Computed values

r2SCAN run on Mg6GaSi2 (P-3m1) finished: magnetic moment per atom = 0.00 μ_B/atom
HSE06 run on wurtzite ZnS (P63mc) finished: magnetic moment per atom = 0.00 μ_B/atom